First-principles data

HZO (HfZrO4) [Pc], substitutional lanthanum impurity at the zirconium site neighboring a substitutional yttrium impurity at the hafnium site, polar orthorhombic phase, Hf and Zr in alternate (001) planes, charge -1, spin 1/2, about C1 symmetry, nucleus: Zr with 7 O at 2.03 to 2.31 Å, 2.13 Å from the atom with the most spin by PBEsol on HSE06 geometries (remark: this charge is never the stable one; the isotropic part lacks core polarization) → Zr-91 spin-dipolar hyperfine constant A_dip (A∥ = A_iso + 2A_dip) -1.16 MHz
zircon (ZrSiO4), interstitial hydrogen atom neighboring an interstitial hydrogen atom, charge -1, spin 1/2, about C1 symmetry, nucleus: Zr with 8 O at 2.15 to 2.30 Å and 2 H at 2.29 to 2.46 Å, 3.63 Å from the atom with the most spin by r2SCAN on HSE06 geometries (remark: hardly checked against measurements for such a metal; this charge is never the stable one; the orbital term is left out, and may be large; the isotropic part lacks core polarization; in a test radical the isotropic part was over 25% off the all-electron value) → Zr-91 spin-dipolar hyperfine constant A_dip (A∥ = A_iso + 2A_dip) 6.04 MHz
monoclinic zirconia, substitutional carbon impurity at the oxygen site neighboring a substitutional hafnium impurity at the zirconium site, charge -1, spin 1/2, on the O site with 4 Zr at a mean 2.21 Å, about C1 symmetry, nucleus: Zr with 6 O at 2.06 to 2.33 Å and 1 C at 2.19 Å, 2.19 Å from the atom with the most spin by PBEsol on HSE06 geometries (remark: this charge is never the stable one; the isotropic part lacks core polarization) → Zr-91 spin-dipolar hyperfine constant A_dip (A∥ = A_iso + 2A_dip) -6.90 MHz
hexagonal lanthanum oxide, substitutional zirconium impurity at the lanthanum site neighboring an oxygen interstitial, charge 0, spin 1/2, about Cs symmetry, nucleus: Zr with 5 O at 2.01 to 2.13 Å, part of the defect, 3.33 Å from the atom with the most spin by DD-PBE0 on HSE06 geometries (remark: this charge is never the stable one; the isotropic part lacks core polarization) → Zr-91 spin-dipolar hyperfine constant A_dip (A∥ = A_iso + 2A_dip) -2.27 MHz